We ran GGA-PBE on the hafnium zirconium titanium oxide HfZrTi<sub>2</sub>O<sub>8</sub> (I-4) (remark: doubtful: the cell and its end members may not have kept one structure) and found that its energy relative to the composition-weighted average of Hf<sub>3</sub>ZrO<sub>8</sub> and ZrTi<sub>3</sub>O<sub>8</sub> in their I-42m forms is -56.84 meV per atom.